{"formula": "surface reaction Ru(CH₂CHCHCH₂)(CO)₃(ads) → Ru(CH₂CHCHCH₂)(CO)₂(ads) + CO(ads) on CH₂CHCHCH₂-covered Ru(0001) (1.9 CH₂CHCHCH₂ per nm²)", "case": "surface cell area 1.59 nm²", "xc": "optB88-vdW//rev-vdW-DF2", "remark": "the same calculation in rev-vdW-DF2 missed its lab check on clean surfaces' barriers", "transition-state energy relative to the gas-phase reactant [eV]": -3.56, "transition-state energy relative to that on the clean surface, both referenced to the gas phase [eV]": -0.26}